{"compound": "Hg₂AgBSe₄", "space_group": "I4̄, no. 82", "method": "MACE-MPA-0 (machine-learned potential)", "GH [GPa]": 12.86, "VRH Young's modulus [GPa]": 35.60, "elastic stiffness c11 [GPa]": 64.26, "elastic stiffness c12 [GPa]": 44.59, "elastic stiffness c13 [GPa]": 45.45, "elastic stiffness c33 [GPa]": 61.14}
{"compound": "Ga₄V₂Ca", "space_group": "I4/mmm, no. 139", "method": "PET-OMAD-S (machine-learned potential)", "GH [GPa]": 68.41, "VRH Young's modulus [GPa]": 168.7, "elastic stiffness c11 [GPa]": 187.7, "elastic stiffness c12 [GPa]": 68.75, "elastic stiffness c13 [GPa]": 64.32, "elastic stiffness c33 [GPa]": 178.1}
{"compound": "PdNi5", "space_group": "P-6m2", "method": "EAM (force field)", "GH [GPa]": 61.17, "VRH Young's modulus [GPa]": 161.5, "elastic stiffness c11 [GPa]": 267.2, "elastic stiffness c12 [GPa]": 133.7, "elastic stiffness c13 [GPa]": 81.97, "elastic stiffness c33 [GPa]": 232.2}
{"compound": "NbWTiC3", "space_group": "Amm2", "method": "PET-MAD-S 1.6 (machine-learned potential)", "GH [GPa]": 138.8, "VRH Young's modulus [GPa]": 354.1, "Poisson's ratio from the Hill-averaged bulk and shear moduli": 0.276, "longitudinal wave velocity of the polycrystalline aggregate [km/s]": 6.998, "transverse acoustic velocity vT in polycrystalline form [km/s]": 3.893, "Debye temperature from elastic constants [K]": 582.1}
{"compound": "CdBe3Te4", "space_group": "Pmm2", "method": "PET-OMat-S (machine-learned potential)", "GH [GPa]": 28.19, "VRH Young's modulus [GPa]": 70.98, "Poisson's ratio from the Hill-averaged bulk and shear moduli": 0.259, "longitudinal wave velocity of the polycrystalline aggregate [km/s]": 4.062, "transverse acoustic velocity vT in polycrystalline form [km/s]": 2.316, "Debye temperature from elastic constants [K]": 259.8}
{"compound": "AlSc₇N₈", "space_group": "P4/mmm, no. 123", "method": "GGA-PBEsol", "GH [GPa]": 166.3, "VRH Young's modulus [GPa]": 396.3, "elastic stiffness c11 [GPa]": 437.7, "elastic stiffness c12 [GPa]": 86.62, "elastic stiffness c13 [GPa]": 114.1, "elastic stiffness c33 [GPa]": 423.5}
{"compound": "AlNiMoW", "space_group": "F4̄3m, no. 216", "method": "HSE", "GH [GPa]": 69.41, "VRH Young's modulus [GPa]": 188.9, "elastic stiffness c11 [GPa]": 271.5, "elastic stiffness c12 [GPa]": 203.9, "elastic stiffness c44 [GPa]": 111.9, "Poisson's ratio from the Hill-averaged bulk and shear moduli": 0.361}
{"compound": "Sn₂Na₄Se₃STe₂", "space_group": "P1, no. 1", "method": "r²SCAN", "GH [GPa]": 5.82, "VRH Young's modulus [GPa]": 15.97, "Poisson's ratio from the Hill-averaged bulk and shear moduli": 0.372, "longitudinal wave velocity of the polycrystalline aggregate [km/s]": 2.872, "transverse acoustic velocity vT in polycrystalline form [km/s]": 1.295}
{"compound": "Au₄SnSiBi₄", "space_group": "Pm, no. 6", "method": "PET-OMAD-S (machine-learned potential)", "GH [GPa]": 9.03, "VRH Young's modulus [GPa]": 25.79, "highest phonon frequency at q = 0 for the cell used in the calculation [cm⁻¹]": 307.6, "energy relative to the composition-weighted average of Au₂SnBi₂ and Au₂SiBi₂ in their P21/m forms [meV per atom]": 13.05, "Poisson's ratio from the Hill-averaged bulk and shear moduli": 0.428, "longitudinal wave velocity of the polycrystalline aggregate [km/s]": 2.470}
{"compound": "ZnMn₂Au", "space_group": "I4̄m2, no. 119", "method": "MACE-MPA-0 (machine-learned potential)", "remark": "not the ground state", "GH [GPa]": 38.10, "VRH Young's modulus [GPa]": 101.3, "elastic stiffness c11 [GPa]": 135.8, "elastic stiffness c12 [GPa]": 100.4, "elastic stiffness c13 [GPa]": 83.45, "elastic stiffness c33 [GPa]": 105.0}
{"compound": "CuNa₂AsSe₄", "space_group": "I4̄2m, no. 121", "method": "MACE-MPA-0 (machine-learned potential)", "remark": "doubtful: the cell is unstable against strain in DFT", "GH [GPa]": 7.04, "VRH Young's modulus [GPa]": 19.51, "elastic stiffness c11 [GPa]": 36.87, "elastic stiffness c12 [GPa]": 22.96, "elastic stiffness c13 [GPa]": 23.23, "elastic stiffness c33 [GPa]": 43.94}
{"compound": "SrB₂C₂", "space_group": "I4/mcm, no. 140", "method": "GGA-PBEsol", "GH [GPa]": 96.81, "VRH Young's modulus [GPa]": 234.2, "elastic stiffness c11 [GPa]": 384.4, "elastic stiffness c12 [GPa]": 196.1, "elastic stiffness c13 [GPa]": 25.39, "elastic stiffness c33 [GPa]": 153.3}